formula  space group  system  method  remark  result
YbHg  Pm-3m  neutral Hg interstitial, 32-atom cell  GGA-PBEsol  doubtful: the average over energy may be far from the value at the Fermi level itself, and can even change the other way  N(E) within ~0.4 eV of E_F 4.807 states/eV per atom
Ca3PtGa3Sn2  P31m  neutral Sn vacancy, 27-atom cell  optB88-vdW  -  N(E) within ~0.4 eV of E_F 0.366 states/eV per atom
Mn3Sb2  R-3m  -  SevenNet-l3i5 (machine-learned potential)  -  G_VRH 59.77 GPa; modulus of elasticity (Hill average) 149.2 GPa; elastic stiffness constant C11 172.3 GPa; elastic stiffness constant C12 69.55 GPa; elastic stiffness constant C13 46.69 GPa; elastic stiffness constant C33 220.2 GPa
ordered PbS₀.₅Se₀.₅  Pmmm  neutral selenium-on-lead antisite (Se_Pb) (next to 6 Se), 24 atoms per supercell  HSE03  -  calculated energy gap between occupied and unoccupied states 0.000 eV